| Compound | Space group | Case | Theory | Remark | Result |
|---|---|---|---|---|---|
| CuInP2S6-type monolayer of CuGaP2S6 at the transition state of uniform polarization reversal | - | dipole pointing up, out-of-plane field D/ε0, positive pointing up, clamped ions | DFT-PBEsol | not checked against measurements | energy relative to its polar form at 2 V/nm 203.53 meV per 10-atom cell |
| amorphous InGaO_x (In/Ga = 2/1) | - | Ga atom (neighbours O at 1.86, 1.88, 2.00 and 2.01 Å; H at 1.90 Å; nearest metal In at 3.17 Å; 1.9 Å from the defect) at an O vacancy holding one H (charge +1; as H on metal; the missing O was bonded to 2 In and 1 Ga; nearest metals Ga at 2.0 Å, In at 2.1 Å, In at 2.2 Å, In at 3.4 Å and In at 3.6 Å) | r2SCAN ΔSCF | not checked against measurements; a learned potential made the glass; includes a lasting rearrangement of the glass; without the cell's charged background, about 0.2 eV higher per unit of positive charge | ΔE$_B$(Ga 2p) with respect to the pristine-film Ga average 0.45 eV |
| amorphous In-Ga oxide (In:Ga = 3:1) | - | O atom (neighbours Ga at 1.93 Å (which has 4 O), In at 2.20 Å (5 O), In at 2.37 Å (5 O), In at 2.42 Å (6 O); 3.18 Å from the defect) at an O vacancy (charge 0; the missing O was bonded to 2 In and 2 Ga; nearest metals Ga at 1.7 Å, In at 2.3 Å, Ga at 2.4 Å, In at 2.5 Å and Ga at 3.5 Å) | DFT-r2SCAN | such values missed their lab check; a learned potential made the glass; the structure isn't a minimum in HSE06; it may ionize in a larger cell | C_Q(¹⁷O) 2.82 MHz; EFG asymmetry parameter η 0.77 |
| IrSi | Pnma, orthorhombic | phosphorus in an interstitial position ($\mathrm{P_{i}}$), competing low-energy geometry, P_Si plus the kicked-out Si in an off-lattice position, P coordination: 6 Ir + 2 Si, d(P–nearest ideal Si site) = 0.06 Å | r2SCAN+rVV10 on rescaled r2SCAN geometries | not checked against measurements; the lowest interstitial has a host atom off its site, which may take a high barrier to reach | relative energy E$_{rel}$ with respect to the site most favoured by r2SCAN (P with 6 Ir and 2 Si neighbours, host Si pushed off its lattice site, no zero-point correction) 0.13 eV |
| amorphous In-Ga oxide (In:Ga = 1:2) | - | In atom (bonded to 5 O; 3.48 Å from the defect) at interstitial H (charge -1; as H on metal; nearest metals Ga at 1.6 Å, Ga at 1.8 Å, Ga at 2.9 Å, Ga at 3.1 Å and In at 3.2 Å) | HSE06 on r2SCAN geometries | such values missed their lab check, which had only other elements; a learned potential made the glass; usually not the lowest form at this charge; includes a lasting rearrangement of the glass | QCC C_Q for In-115 67 MHz |
| bare tetragonal SrTiO3(001), TiO2-ended | - | ordered monolayer of the carboxylic acid C7H6O2 (R-COOH → RCOO* + H*, R = phenyl, H* on a surface anion), 2.2 molecules/nm², 2 per cell | rev-vdW-DF2 | not checked against measurements | per-molecule reaction energy ΔE$_r$ (from the uncoated surface and gaseous reactant, ΔE$_r$ < 0 favorable) -2.44 eV; area-normalized reaction energy with respect to the uncoated substrate and the vapor (negative values favorable) -5.4 eV/nm² |
| amorphous phase of WO$_3$ | - | reaction W-O + HCl → W-Cl + H-O of one molecule with one W-O bond, at one 1.69 Å bond picked as typical, with the attacked W bonded to 5 O, and the leaving O to 1 W, with the molecule beside it, before it reacts | r2SCAN+rVV10 | a learned potential made the glass; its cells are open ones, with large voids | QTAIM charge of the attacked W center 2.98 e; Bader effective charge of the departing O atom -0.78 e; QTAIM charge of the molecule's Cl atom -0.35 e; q$_{Bader}$(transferred H) 0.38 e |
| gaseous TaCl3(OiPr)2⁺ | - | doublet, cation of: trichlorodiisopropoxotantalum | ωB97X-D3(BJ) | - | zero-point energy 5.497 eV |
| gaseous TeMe(NHtBu) | - | name: (tert-butylamido)(methyl)tellurium | binary-encounter-Bethe (BEB) theory on Hartree-Fock orbitals with an ωB97M-V threshold | not checked against measurements | electron energy at which the ionization cross section peaks 69 eV |
| Ge(OH)$_3$-GeH$_3$ as a germanium cluster model, Ge-Ge bond oxidized by H$_2$O$_2$(aq) with F⁻(aq) | - | +3 explicit H2O, [preassociated etchant] = 1 M, stepwise oxidation | ωB97M-V/C-PCM//B3LYP-D4 | this method missed its lab check; the change with temperature is unreliable; probably too high, as this functional overestimates saddles with a long O-O bond; ωB97M-V's barriers for Ge and SiGe are far above those from measured etch rates | log10 of the reaction rate per bond in 1/s from the Eyring equation at 80 °C with the preassociated etchant complex at 1 M -4.3 |
| Nb | Im$\bar{3}$m, cubic | Li solute | optB86b-vdW on r2SCAN geometries | the same calculation in r2SCAN missed its lab check on differences between solutes | Q$_{vac}$ (equilibrium, from the most stable site) 3.19 eV |
| Ta$_2$AlC | P6$_3$/mmc, hexagonal | vacancy-mediated gold diffusion, Al-site substitutional–vacancy pair, vacancy also on the Al site | RPBE on r2SCAN geometries | the same calculation in r2SCAN missed its lab check | Q at fixed vacancy concentration 0.70 eV |
| amorphous InZnO_x (In/Zn = 2/1) | - | In atom (bonded to 6 O; 3.84 Å from the defect) at an O vacancy (charge +2; the missing O was bonded to 3 In and 1 Zn; nearest metals In at 2.0 Å, Zn at 2.4 Å, In at 2.5 Å, In at 2.6 Å and Zn at 3.2 Å) | LAK on r2SCAN geometries | such values missed their lab check, which had only other elements; a learned potential made the glass | QCC C_Q for In-115 176 MHz |
| ordered Hf$_{0.5}$Zr$_{0.5}$O$_2$ | Pc, monoclinic | tungsten–yttrium complex (WHf–YHf), polar orthorhombic phase, Hf and Zr in alternate (001) planes, charge 0, spin 1/2, about C1 symmetry, nucleus: Zr with 7 O at 2.03 to 2.27 Å, 3.49 Å from the atom with the most spin | DFT-HSE06 | - | atomic spin population (Voronoi partitioning) 0.003 electrons; atomic s spin population ρ$_s$ (PAW sphere) 0.001 electrons; N$_d$↑ − N$_d$↓ in the atom's PAW sphere 0.002 electrons |
| clean InN(11-20) | - | reaction N2H4(g) → N2H3* + H* (dissociative adsorption; N2H3 goes to the In atom and H to the N atom) at two bonded surface atoms (bare In and bare N), 1.40 nm² cell | r2SCAN+rVV10 | - | r(N-In), bond formed, in the product geometry 2.15 Å; r(H-N), bond formed, in the product geometry 1.02 Å |
| Hf–N bond-breaking reaction of HfF$_3$-NH$_2$ (a cluster representing an oxidized hafnium nitride surface) with F⁻ in water | - | 3 additional explicit water molecules, 1 M etchant, pathway in which the metal first binds the incoming group | LC-ωPBE-D3(BJ)/SMD//B3LYP-D4 | this method missed its lab check; includes the metal's uptake of water; the metal may hold too few waters | free energy of the pre-reaction complex with respect to the isolated reactants at 25 °C -147.8 kJ mol⁻¹; Gibbs energy of activation Δ‡G for TS1 measured from the isolated reactants (formation of the Hf-F bond, 25 °C) -108.5 kJ mol⁻¹; Gibbs free energy of the intermediate (bond intact, new non-water ligand on the metal) relative to the separated reactants at 25 °C -182.2 kJ mol⁻¹; free energy of the second transition state (Hf–N bond breaking) relative to the isolated reactants at 25 °C -125.6 kJ mol⁻¹; product-complex free energy at 25 °C, referenced to the free reactants -178.2 kJ mol⁻¹ |